DFT results

Formula, Symmetry, Case, Theory, V/N [Å^3/atom]
Ba2FeCu3Ga10, Cm, at 5 GPa, DFT-PBEsol, 17.0